## Ag3AuPd6Sn2 (Cm)
MACE-MPA-0 (machine-learned potential) results
transverse speed of sound in a polycrystal: 1.786 km/s
elastic Debye temperature: 232.8 K

## MnSi2 (P4/mmm)
DFT (LDA) results
transverse speed of sound in a polycrystal: 4.861 km/s
elastic Debye temperature: 692.4 K

## Zr8Co2NiPd (P422)
EAM (force field) results
transverse speed of sound in a polycrystal: 1.976 km/s
elastic Debye temperature: 249.9 K

## IrPtRuV (Pmmm)
DFT (PBEsol) results
transverse speed of sound in a polycrystal: 3.575 km/s
elastic Debye temperature: 493.1 K

## Cs4K2Rb2SeS3 (Fmm2)
HISS results
transverse speed of sound in a polycrystal: 1.359 km/s
elastic Debye temperature: 130.8 K

## Al9Ti2Y (P-3m1)
PET-OMAD-S (machine-learned potential) results
transverse speed of sound in a polycrystal: 4.104 km/s
elastic Debye temperature: 531.3 K

## Ca2LaO6Ta (C2/m)
DFT (PBEsol) results
transverse speed of sound in a polycrystal: 2.989 km/s
elastic Debye temperature: 413.4 K

## Sc4Rh4Te3S (P-43m)
DFT (PBEsol) results
transverse speed of sound in a polycrystal: 2.556 km/s
elastic Debye temperature: 317.9 K

## Ag2PdTi3 (P4/mmm)
DFT (PBEsol) results
transverse speed of sound in a polycrystal: 2.496 km/s
elastic Debye temperature: 332.4 K

## BaCa2O4Sr (Cmmm)
DFT (PBEsol) results
transverse speed of sound in a polycrystal: 3.444 km/s
elastic Debye temperature: 448.6 K

## Fe5W3 (R32)
DFT (PBEsol) results
transverse speed of sound in a polycrystal: 2.840 km/s
elastic Debye temperature: 407.5 K

## Ba5Se4SrTe2 (C2/m)
DFT (PBEsol) results
transverse speed of sound in a polycrystal: 2.047 km/s
elastic Debye temperature: 204.7 K

## Al4As2GaP3 (I-4m2)
DFT (PBEsol) results
transverse speed of sound in a polycrystal: 3.673 km/s
elastic Debye temperature: 438.4 K

## Ba3SeTe2 (Immm)
rev-vdW-DF2 results
transverse speed of sound in a polycrystal: 2.032 km/s
elastic Debye temperature: 194.2 K

## AcLuO2Se (C2/m)
DFT (PBEsol) results
transverse speed of sound in a polycrystal: 2.390 km/s
elastic Debye temperature: 297.2 K
hole mass (harmonic mean over directions): 1.102 m_e

## BaF8PbSn2 (Imm2)
SevenNet-0 (machine-learned potential) results
transverse speed of sound in a polycrystal: 1.699 km/s
elastic Debye temperature: 211.9 K

## Mo2NiPt (Pmmm)
DFT (PBEsol) results
transverse speed of sound in a polycrystal: 2.958 km/s
elastic Debye temperature: 410.1 K

## MgCrBr6 (R-3)
DFT (PBEsol) results
transverse speed of sound in a polycrystal: 1.968 km/s
elastic Debye temperature: 223.3 K

## Ge8PbSi3 (P1)
DFT (PBEsol) results
transverse speed of sound in a polycrystal: 2.911 km/s
elastic Debye temperature: 336.6 K

## Cd4Zn2SeS3Te2 (C2)
DFT (PBEsol) results
transverse speed of sound in a polycrystal: 1.811 km/s
elastic Debye temperature: 204.7 K

## AlNbO4 (P21/c)
DFT (PBEsol) results
transverse speed of sound in a polycrystal: 4.803 km/s
elastic Debye temperature: 730.9 K

## Ba2GeMg4Si3Sr2 (I4mm)
PET-OMat-S (machine-learned potential) results
transverse speed of sound in a polycrystal: 2.753 km/s
elastic Debye temperature: 299.6 K

## AlGa2InO6 (P1)
MACE-MPA-0 (machine-learned potential) results
transverse speed of sound in a polycrystal: 3.464 km/s
elastic Debye temperature: 523.3 K

## BeGePAs (I212121)
DFT (r2SCAN) results
transverse speed of sound in a polycrystal: 3.907 km/s
elastic Debye temperature: 484.4 K